crystal & case & theory & remark & coverage-averaged reaction energy, 0 → this coverage [eV] \\
\hline
Cu(100) surface carrying 11.8 adsorbed nitrogen atoms per nm², with no termination before adsorption & reaction N(g) → N(surface), 1.01 nm² surface cell & RPBE//r2SCAN+rVV10 & r2SCAN+rVV10 missed its lab check; the slab may be too thin & -3.64 \\